Computed values

r²SCAN predicts that a (100) slab of MnFeGa (space group Pnma, no. 62) has a surface energy σ of 1.7 J m-2.

r²SCAN predicts that hexagonal ErCo₃Ga₂ (space group P6/mmm) has a tensile strain at maximum stress of 24 % and a c-axis ideal tensile strength σ$_{ideal}$ of 27.2 GPa.

HSE06 gives hexagonal antiperovskite Ba$_3$SbN (space group P6$_3$/mmc, no. 194) a calculated smallest direct band-gap energy E$_g$,dir of 1.48 eV and a bandgap calculated with spin–orbit coupling (SOC) of 1.34 eV.

G0W0 with spin-orbit coupling gives Cd3Te2Se (space group P3m1) a calculated band gap E$_g$ of 1.1 eV.

r²SCAN+rVV10 gives MgPt2Ge (space group Cmcm) a density ρ of 12.71 g/cm³, a ΔE vs. competing phases of 55 meV atom⁻¹, a cohesive energy (E$_{coh}$) of 5.17 eV atom⁻¹ and a DOS at the Fermi level of 0.23 per eV per atom.

r²SCAN predicts that HfWN$_2$ (space group P4/mmm, no. 123) has a V/N of 11 Å3/atom.

r²SCAN predicts that W$_3$P (space group I-42m, no. 121) has an incompressibility of 309 GPa.

r²SCAN gives SrCu2S2 (space group P-3m1) a calculated band gap E$_g$ of 1.4 eV.